Simulation summary

beta-silicon nitride, Si_N-V_N associate, charge -1, spin 1/2, on the N site with 3 Si at a mean 1.74 Å and the N site with 3 Si at a mean 1.74 Å, about C1 symmetry, nucleus: N with 3 Si at 1.71 to 1.76 Å, 1.76 Å from the atom with the most spin by HSE06 (remark: this charge is never the stable one) → ¹⁴N isotropic hyperfine coupling constant 5.79 MHz, ¹⁴N anisotropic hyperfine constant b (A∥ = a + 2b) 1.14 MHz, CQ(¹⁴N) -2.54 MHz, EFG asymmetry parameter η 0.16, spin-up minus spin-down electron count in the atom's Voronoi cell 0.023 electrons, net s-electron spin within the atom's projector augmented-wave sphere 0.002 electrons